DFT results

formula; symmetry; functional; result
Cr2Co5Ir; Amm2; r2SCAN + SOC; "orbital moment μ_L of Ir for spins parallel to the a axis 0.090 μ_B; m_orb(Ir) for M ∥ b 0.105 μ_B"
orthorhombic MnW2VB4; Pmm2, no. 25; r2SCAN + SOC; m_orb(V) for M ∥ b 0.015 μ_B
orthorhombic InNi9Y2; Cmmm, no. 65; r2SCAN + SOC; "m_orb(Y) for M ∥ b -0.003 μ_B; Y orbital magnetic moment (spin quantization axis along c) -0.003 μ_B"
Fe4Zn5; I4/mmm; r2SCAN + SOC; "Fe orbital magnetic moment (spin quantization axis along c) 0.050 μ_B; orbital moment μ_L of Fe for spins parallel to the a axis 0.055 μ_B"
orthorhombic CrHfGe; Pnma, no. 62; r2SCAN + SOC; "Hf orbital magnetic moment (spin quantization axis along c) -0.027 μ_B; Ge orbital magnetic moment (spin quantization axis along c) 0.002 μ_B; orbital moment μ_L of Hf for spins parallel to the a axis -0.015 μ_B; orbital moment μ_L of Ge for spins parallel to the a axis -0.002 μ_B"
monoclinic CrF3; C2/m, no. 12; r2SCAN + SOC; chromium orbital moment m_orb for the [0.32 0 1] spin direction -0.026 μ_B
tetragonal Co4FeTi3; P4/mmm, no. 123; r2SCAN + SOC; "Fe orbital magnetic moment (spin quantization axis along c) 0.051 μ_B; orbital moment μ_L of Fe for spins parallel to the a axis 0.052 μ_B"
V5Mn4Fe; P4/mmm; r2SCAN + SOC; "Fe orbital magnetic moment (spin quantization axis along c) 0.042 μ_B; orbital moment μ_L of Fe for spins parallel to the a axis 0.041 μ_B"